Simulation summary

| Crystal | Symmetry | System | Method | Remark | A(⁹¹Zr) principal value (smallest in magnitude) [MHz] | A(⁹¹Zr) principal value (middle in magnitude) [MHz] | Largest-magnitude principal value of the ⁹¹Zr hyperfine tensor [MHz] |
|---|---|---|---|---|---|---|---|
| monoclinic O2Zr | P21/c | Se on the O site, charge +3, spin 1/2, on the O site with 3 Zr at a mean 2.09 Å, about C1 symmetry, nucleus: Zr with 7 O at 2.03 to 2.30 Å and 1 Se at 3.54 Å, 3.54 Å from the atom with the most spin | DFT-HSE06 | this charge is never the stable one; the isotropic part is numerically unsure by about 3 MHz; the isotropic part lacks core polarization | -2.86 | -3.36 | -7.26 |
| ordered Hf0.5Zr0.5O2 | Pc | pair made of Ga on the Hf site and Ti on the Hf site, polar orthorhombic phase, Hf and Zr in alternate (001) planes, charge 0, spin 1/2, about C1 symmetry, nucleus: Zr with 7 O at 2.03 to 2.29 Å, 3.53 Å from the atom with the most spin | DFT-HSE06 | hardly checked against measurements for such a metal; a lower, rearranged state exists; the isotropic part is numerically unsure by about 3 MHz; the isotropic part lacks core polarization | 4.07 | 5.45 | 5.60 |